r²SCAN gives PtAcSi in P63/mmc a density of 10.40 g/cm³, a cohesive energy of 5.79 eV/atom and a states at Fermi level of 0.761 per eV per atom. r²SCAN+rVV10 gives CuZrTe2 in P3m1 a net magnetic moment of 0.2 μB/atom.